1. In-Zn-O in the amorphous phase (In:Zn at. ratio 1:5), Zn atom (bonded to 4 O at 1.93 to 2.01 Å) (the lower in coupling of 2 such), quenched sample no. 4, free of defects: r2SCAN with semicore states (remark: such values missed their lab check; a learned potential made the glass) quadrupole coupling C_Q of ⁶⁷Zn -11.2 MHz
2. amorphous Ga-Zn oxide (Ga:Zn = 1:5), Zn atom (bonded to 4 O at 1.91 to 2.28 Å), defect-free, quenched sample 6: r2SCAN with semicore states (remark: such values missed their lab check; a learned potential made the glass) quadrupole coupling C_Q of ⁶⁷Zn 30.5 MHz
3. Ga-Zn-O in the amorphous phase (Ga:Zn at. ratio 1:1), Zn atom (bonded to 4 O; 3.99 Å from the defect) at interstitial H (charge -1; as H on metal; nearest metals Zn at 1.6 Å, Ga at 2.1 Å, Ga at 2.4 Å, Zn at 3.0 Å and Zn at 3.1 Å): r2SCAN (remark: such values missed their lab check; a learned potential made the glass; usually not the lowest form at this charge) quadrupole coupling C_Q of ⁶⁷Zn -22.2 MHz, field-gradient asymmetry η 0.25
4. Ga-Zn-O in the amorphous phase (Ga:Zn at. ratio 1:2), Zn atom (bonded to 4 O at 1.91 to 2.12 Å) (the higher in coupling of 2 such), quenched sample no. 7, free of defects: r2SCAN with semicore states (remark: such values missed their lab check; a learned potential made the glass) quadrupole coupling C_Q of ⁶⁷Zn 26.1 MHz
5. amorphous In-Zn oxide (In:Zn = 1:3), Zn atom (bonded to 3 O; to 4 O without the defect; 2.29 Å from the defect) at an O vacancy holding two H (charge 0; as two H on metals; the missing O was bonded to 4 Zn; nearest metals Zn at 1.7 Å, Zn at 2.0 Å, Zn at 2.5 Å, Zn at 3.1 Å and Zn at 3.4 Å): HSE06 on r2SCAN geometries (remark: such values missed their lab check; a learned potential made the glass; includes a lasting rearrangement of the glass; the sign means little, as η is near 1) quadrupole coupling C_Q of ⁶⁷Zn 48.0 MHz
6. amorphous In-Ga-Zn oxide (In:Ga:Zn = 2:1:3), Zn atom (bonded to 4 O at 1.95 to 2.03 Å), defect-free, quenched sample 4: r2SCAN with semicore states (remark: such values missed their lab check; a learned potential made the glass) quadrupole coupling C_Q of ⁶⁷Zn 26.2 MHz
7. In-Zn-O in the amorphous phase (In:Zn at. ratio 1:2), Zn atom (bonded to 4 O; 3.42 Å from the defect) at an O vacancy (charge +2; the missing O was bonded to 4 Zn; nearest metals Zn at 2.0 Å, Zn at 2.4 Å, Zn at 2.8 Å, Zn at 2.8 Å and Zn at 3.1 Å): HSE06 on r2SCAN geometries (remark: such values missed their lab check; a learned potential made the glass; includes a lasting rearrangement of the glass) quadrupole coupling C_Q of ⁶⁷Zn 17.9 MHz
8. amorphous InGaZnO4 of low density (5.53 g/cm³), Zn atom (bonded to 4 O and 1 H; to 4 O without the defect; 1.81 Å from the defect) at an O vacancy holding two H (charge 0; as two H on metals; the missing O was bonded to 3 In and 1 Ga; nearest metals Ga at 1.9 Å, In at 2.3 Å, In at 2.4 Å, In at 2.8 Å and Zn at 3.3 Å): HSE06 on r2SCAN geometries (remark: such values missed their lab check; a learned potential made the glass; includes a lasting rearrangement of the glass; the sign means little, as η is near 1) quadrupole coupling C_Q of ⁶⁷Zn 7.1 MHz